| formula | symmetry | theory | result |
|---|---|---|---|
| triclinic PbTh(PO4)2 | P-1 | r²SCAN | ⟨q_Bader⟩(Pb) 1.56 e; ⟨q_Bader⟩(Th) 2.96 e; ⟨q_Bader⟩(P) 3.87 e; ⟨q_Bader⟩(O) -1.53 e |
| LiPO2F2 | C2/c | r²SCAN | ⟨q_Bader⟩(Li) 0.91 e; ⟨q_Bader⟩(P) 3.92 e; ⟨q_Bader⟩(O) -1.59 e; ⟨q_Bader⟩(F) -0.83 e |
| Ba2ZnPN | P21/m | r2SCAN+rVV10 | ⟨q_Bader⟩(Ba) 1.34 e; ⟨q_Bader⟩(Zn) 0.50 e; ⟨q_Bader⟩(P) -1.47 e; ⟨q_Bader⟩(N) -1.70 e |
| monoclinic Ba8RhAu2 | C2/m | r2SCAN+rVV10 | ⟨q_Bader⟩(Ba) 0.62 e; ⟨q_Bader⟩(Rh) -1.87 e; ⟨q_Bader⟩(Au) -1.55 e |